{"formula": "amorphous In-Zn-O with In:Zn = 1:3", "case": "O atom (bonded to 1 In and 3 Zn; 3.07 Å from the defect) at an O vacancy with one H 3.0 Å away (charge -1; as H on metal; the missing O was bonded to 1 In and 3 Zn; the metals nearest to the vacant site are Zn at 1.4 Å, Zn at 1.5 Å, In at 2.1 Å, Zn at 2.5 Å and Zn at 3.2 Å)", "xc": "r2SCAN", "remark": "such values missed their lab check; a learned potential made the glass; it may ionize in a larger cell; metals trap two of the electrons, and in HSE06 such forms are almost never as stable as charge +1", "¹⁷O NMR quadrupolar coupling parameter C_Q [MHz]": -1.30, "EFG asymmetry parameter η": 0.77}
{"formula": "α-cristobalite SiO2(101) with 4.9 single silanols per nm²", "case": "band of the Si-O stretch of OH bonded to Al and Si (one mode per cell) at the reacting site before the step Al-O-H* + Hf(NMe2)4 → Al-O-Hf(NMe2)3* + HNMe2 (earlier: AlMe3 monomer binds at O-H and loses Me as CH4, then H2O replaces the grafted group's Me with OH, releasing CH4 (twice)), 1.6 nm² cell", "xc": "PBEsol", "remark": "not checked against measurements; less sure, as it couples to atoms that were held; rough, from few k-points", "in-plane IR intensity per cell (x + y) [km/mol]": 480}
{"formula": "initially bare GaAs(110), after adsorbing 26.6 O per nm²", "case": "reaction 1/2 O2(g) → O(surface), 1.35 nm² cell", "xc": "HSE06//r2SCAN+rVV10", "remark": "r2SCAN+rVV10 missed its lab check on metals; a rebuilt layer, which a real surface needn't reach", "ΔEr averaged over coverage from 0 to this value [eV]": -2.24, "mean reaction energy between 17.7 nm⁻² and this coverage [eV]": -2.19}
{"formula": "regular Si-O bond near the SiO₂/Si(001) interface", "case": "0.7 Å into the amorphous SiO2 from interface 1, total charge 0, reaction: among the atoms of Si-O + HF, a step that breaks F-H and forms Si-F and O-H", "xc": "RPBE + transition-state theory with a kT/h prefactor", "remark": "one path at one site in one model; a more direct path may be much lower; the reactants have a lower arrangement; not checked against measurements", "common logarithm of the forward rate coefficient in s⁻¹, with zero-point correction, at 125 °C": 3.4, "common logarithm of the forward rate coefficient in s⁻¹, with zero-point correction, at 400 °C": 7.5}
{"formula": "hydroxylated (0001) surface of α-Al₂O₃ with a bridging OH density of 15.3 nm⁻²", "case": "C atom (in C6H14AlO2; bonded to 3 H and C; one of 4 alike) of the adsorbed product of the step O-H* + Al(OiPr)3 → O-Al(OiPr)2* + iPrOH, coverage 0.73 × 10¹⁴ cm⁻²", "xc": "HSE06 ΔSCF on r2SCAN+rVV10 geometries", "remark": "not checked against measurements; the product may have lower forms", "core-level C 1s binding-energy shift (relative to C bonded to 3 H and C in gaseous Al(OiPr)3) [eV]": -1.49}
{"formula": "gas-phase formation of HfH₃(CH₃O) and CH₃OH from HfH₂(CH₃O)₂ and H₂ by protonolysis", "xc": "CCSD(T)//ωB97X-D3(BJ)", "remark": "the same calculation in ωB97M-V missed its lab check on activation energies; the saddle lies below the separated products; its basis overbinds saddles with such heavy atoms, so the barrier is probably too low", "activation enthalpy at 298 K relative to the separated reactants on the singlet surface [kJ/mol]": 142.3}
{"formula": "4H-SiC", "sg": "No. 186", "case": "magnesium at the silicon position neighboring sulfur at the carbon position (Mg_Si–S_C), 4H polytype, charge 0, C3v symmetry, local vibrational mode: the highest of 3, mostly of atoms other than the defect's Mg, 2-fold degenerate", "xc": "HSE06 at r2SCAN's lattice", "remark": "may lie within the host's longitudinal optical band", "harmonic vibrational wavenumber [cm^-1]": 984}
{"formula": "monoclinic HfO₂", "sg": "No. 14", "case": "tin at the hafnium position neighboring a hydrogen interstitial defect (Sn_Hf–Hᵢ), spin state with total moment 1 μB for defect charge 0 and 0 μB for defect charge -1, metastable form of the defect at charge -1", "xc": "HISS + one-dimensional multiphonon theory with HSE06 coupling", "remark": "one charge is never the lowest (negative U); such values missed their lab check badly, and real capture can be far faster", "direct multiphonon electron capture cross-section at 300 K, charge state 0 [cm²]": 3.1e-15}
{"formula": "cassiterite (SnO₂)", "case": "nickel at the tin position (Ni_Sn), q = +1, S = 1/2, approximately C_2v symmetry", "xc": "PBEsol on HSE06 geometries", "N↑ − N↓ summed over all Ni atoms [electrons]": 0.01, "N↑ − N↓ summed over all O atoms [electrons]": 1.02, "N↑ − N↓ summed over all Sn atoms [electrons]": -0.03}
{"formula": "vapor-phase ligand metathesis of SiHCl(CH₃)₂ with BH₃ giving SiH₂ClCH₃ and BH₂CH₃", "xc": "ωB97X-D3(BJ)", "first reactant's reacting Si–C bond length [angstrom]": 1.86, "MBO(Si–C) for the reacting bond in the first reactant": 1.13, "q(Si) (Hirshfeld, reactant 1) [e]": 0.37, "length of the reacting B–H bond in the second reactant [angstrom]": 1.20, "Mayer bond order of the reacting B-H bond in the second reactant": 0.98, "Hirshfeld charge of the boron atom in the second reactant [e]": 0.18}
{"formula": "unmodified (-111) face of monoclinic-phase ZrO₂", "case": "reaction Zr(OiPr)2* + iPrOH(g) → Zr(OiPr)3* + H* (on O) at a top Zr atom (originally bonded to 6 O), surface unit cell of 1.33 nm²", "xc": "rev-vdW-DF2//r2SCAN+rVV10", "remark": "not checked against measurements; a state may be metastable; crowded by its periodic images", "reaction energy of the ligand's uptake [eV]": -0.48}
{"formula": "gaseous PFCl2", "case": "name: dichlorofluorophosphine", "xc": "binary-encounter-Bethe (BEB) theory on G0W0 levels//ωB97X-D3(BJ)", "remark": "not checked against measurements", "peak position of the electron-impact ionization cross section [eV]": 76}
{"formula": "short-circuited Mo(110)/ZrO₂(001)/Mo(110) capacitor with a polar Pca2_1 film", "case": "8 cation planes thick, bcc Mo strained to fit the film, abrupt single-domain model, polarization counted from cubic fluorite, with 1/2 O removed and 1/2 N added for each outermost cation at its top interface", "xc": "LDA on r2SCAN+rVV10 geometries", "remark": "not checked against measurements; such voltages were far off in lab checks, mostly with the wrong sign", "internal bias voltage at zero displacement field (top minus bottom electron barrier height) [V]": -0.37}
{"formula": "oxidative addition of HCl to Ir(hfac)(CO)₂ in the gas phase, giving IrH(hfac)Cl(CO)₂", "case": "hfac: hexafluoroacetylacetonate", "xc": "transition-state theory with Eckart tunneling on r2SCAN-D4//ωB97X-D3(BJ)", "remark": "the same calculation in ωB97M-V missed its lab check on rates; may be far slower at low pressure", "log₁₀[k∞(100 °C)/(cm³ molec⁻¹ s⁻¹)]": -21.5, "log₁₀[k∞(200 °C)/(cm³ molec⁻¹ s⁻¹)]": -19.7, "log₁₀[k∞(300 °C)/(cm³ molec⁻¹ s⁻¹)]": -18.6, "log₁₀[k∞(400 °C)/(cm³ molec⁻¹ s⁻¹)]": -17.7}
{"formula": "(2×2)-O/Ru(0001) (0.25 ML, hcp hollow)", "case": "Cl atom (bonded to Nb, and to 2 Ru of the surface) of intact adsorbed NbCl5, coverage 0.99 × 10¹⁴ cm⁻²", "xc": "r2SCAN+rVV10", "r(Cl-Nb) [angstrom]": 2.66, "length of the Cl-Ru bond to the substrate [angstrom]": 2.47, "vertical position with respect to the top non-H surface atom prior to adsorption [angstrom]": 1.0}
{"formula": "one Sc-for-Si substitution 4.4 Å deep in tetragonal WSi₂(112) with Si termination", "xc": "RPBE on rescaled rev-vdW-DF2 geometries", "remark": "the same calculation in rev-vdW-DF2 missed its lab check on pure metals", "substitution energy of Sc for Si relative to bulk Sc and bulk Si [eV]": 1.13}
{"formula": "SiI₂N(CH₃)₂* dissociation to SiIN(CH₃)₂* + I* over Si-terminated HfSi(210) (lattice constants b < c < a)", "xc": "rev-vdW-DF2", "remark": "not checked against measurements", "ΔE_rxn (species adsorbed separately) [eV]": -0.41}
{"formula": "gaseous La(NCO)3", "case": "name: tris(isocyanato)lanthanum", "xc": "G0W0@ωB97X-D3(BJ)//ωB97X-D3(BJ)", "remark": "not checked against measurements", "binding energy of occupied level 1, counted from the highest, with levels of like energy grouped [eV]": 10.8, "binding energy of occupied level 2, counted from the highest, with levels of like energy grouped [eV]": 11.0, "binding energy of occupied level 3, counted from the highest, with levels of like energy grouped [eV]": 14.7, "binding energy of occupied level 4, counted from the highest, with levels of like energy grouped [eV]": 15.4, "binding energy of occupied level 5, counted from the highest, with levels of like energy grouped [eV]": 15.5, "binding energy of occupied level 6, counted from the highest, with levels of like energy grouped [eV]": 17.2}
{"formula": "H-terminated Si(110) (one H per surface Si atom)", "case": "ordered monolayer of the alkene C20H40 (Si-H* + R-CH=CH2 → Si-CH2CH2R*, R = octadecyl), packing density 3.19 molecules/nm², 2 per supercell", "xc": "BEEF-vdW on rev-vdW-DF2 geometries", "remark": "this kind of calculation missed its lab check; such changes were mostly too negative", "coating-induced vacuum level shift without band bending [eV]": -0.53}
{"formula": "dissociation step *CH₃OH → *CH₃ + *OH on O/Mo(110) with 8.0 O atoms per nm² already on the surface", "case": "1.12 nm² surface supercell", "xc": "harmonic transition-state theory on rev-vdW-DF2", "remark": "this method missed its lab check on clean surfaces' barriers; any barrier to entering the layer is left out", "log10 of the unblocked reaction probability per gas-surface encounter at 300 °C (no blocking by the layer)": -4.5}
{"formula": "amorphous In-Zn-O with In:Zn = 2:1", "case": "O atom (bonded to 3 In; 3.35 Å from the defect) at interstitial H (charge +1; as a hydroxyl; nearest metals Zn at 2.3 Å, In at 2.6 Å, In at 2.7 Å, In at 2.8 Å and In at 3.0 Å)", "xc": "r2SCAN", "remark": "such values missed their lab check; a learned potential made the glass", "¹⁷O NMR quadrupolar coupling parameter C_Q [MHz]": 3.32, "EFG asymmetry parameter η": 0.38}
{"formula": "amorphous Ga-Zn-O with Ga:Zn = 1:2", "case": "O atom (bonded to 1 Ga and 2 Zn; 2.85 Å from the defect) at an O vacancy holding one H (charge +1; as H on metal; the missing O was bonded to 1 Ga and 3 Zn; nearest metals Ga at 1.8 Å, Zn at 2.3 Å, Zn at 2.4 Å, Zn at 2.5 Å and Zn at 3.6 Å)", "xc": "r2SCAN", "remark": "such values missed their lab check; a learned potential made the glass", "¹⁷O NMR quadrupolar coupling parameter C_Q [MHz]": -4.36, "EFG asymmetry parameter η": 0.83}
{"formula": "zinc-blende GaSb", "sg": "No. 216", "case": "antisite gallium on the antimony sublattice neighboring a hydrogen interstitial defect (Ga_Sb–Hᵢ), charge -1, atom: Ga with 1 H at 1.71 Å and 3 Ga at 2.42 Å, part of the defect", "xc": "r2SCAN", "ground-state Bader charge of Ga [e]": 0.20, "Bader charge difference Δq of Ga (defective minus pristine crystal) [e]": -0.11}
{"formula": "bare Ir(111)", "case": "band of the bend of IrH bonded to 9 Ir (mixed with the rock of GeH3 bonded to Ir; the higher in wavenumber of 2 such; one mode per cell) at the reacting site after the step GeH4 → GeH3* + H*, 1.0 nm² cell", "xc": "r2SCAN+rVV10", "remark": "such values missed their lab check in r2SCAN+rVV10; the product may have lower forms", "ω_harm [cm^-1]": 448, "harmonic wavenumber after deuteration (H → D) [cm^-1]": 320}